DFT results

Formula	Space group	Case	Functional	Remark	Result
rhombohedral hafnium carbide (Hf8C5)	#166	-1% biaxial strain parallel to (0001)	r²SCAN	-	strain normal to the (0001) plane 0.543 %
cubic W-Mn compound WMn	#221	-	SCAN	not the ground state; doubtful: it includes the strain energy of another functional's geometry	energy relative to the Cmm2 structure 18.96 meV/atom